Calculated properties

With DD-PBE0 on HSE06 geometries, we obtain for Ir on Zr's site in monoclinic ZrO2 (P21/c) (charge -2, spin 1/2, about C1 symmetry) (remark: this charge is never the stable one) a N↑ − N↓ summed over all Ir atoms of 0.82 electrons, a N↑ − N↓ summed over all O atoms of 0.18 electrons and a N↑ − N↓ summed over all Zr atoms of 0.00 electrons. Calculations on an Ir_Zn center in ZnO (charge q = +1, electron spin 1, symmetry ≈ Cs) with DFT-HSE06 yield a N↑ − N↓ summed over all Ir atoms of 1.42 electrons, a N↑ − N↓ summed over all O atoms of 0.52 electrons and a N↑ − N↓ summed over all Zn atoms of 0.06 electrons.